When a C atom (bonded to 2 H and C, and to 2 W of the surface) of intact adsorbed C2H4 on clean W(110) (coverage 0.88 per nm²) is calculated with r2SCAN+rVV10, the min. C-H bond distance is 1.09 angstrom, the max. C-H bond distance is 1.13 angstrom, the length of the C–C bond is 1.51 angstrom, the shortest C–W_surf bond distance is 2.17 angstrom, the C-W bond length to surface (max) is 2.47 angstrom and the height along the surface normal, measured from the adsorbate-free slab's topmost heavy atom is 1.9 angstrom.